DFT results

- AlGa2As3 (Cm): GFN1-xTB (tight binding) energy relative to the Cm ordering with 50% unlike pairs 6.871 meV/atom